DFT results

A Cl atom (bonded to Ta) of intact adsorbed TaCl5 on hydroxylated monoclinic ZrO2(-111), with 4.5 bridging OH per nm² (coverage 0.75 per nm²) was studied in r²SCAN+rVV10 (remark: a bond of the surface opens), where its bond length Cl-Ta equals 2.35 Å and its height above the adsorbate-free surface's top heavy atom equals 4.0 Å.

Within r²SCAN+rVV10, a Cl atom (in Cl4Ta; bonded to Ta, and to Hf of the surface; one of 2 alike) of reacted TaCl5 (split into Cl4Ta (on Hf and O) and Cl (on Hf)) on bare, unpassivated (001) surface of the monoclinic polymorph of HfO₂ (surface coverage 0.95 nm⁻²) (remark: the surface is metastable, as it has a lower form; other products may be lower) is found to have a bond length Cl-Ta of 2.48 Å, a bond length Cl-Hf (to the surface) of 2.57 Å and a height above the adsorbate-free surface's top heavy atom of 1.8 Å.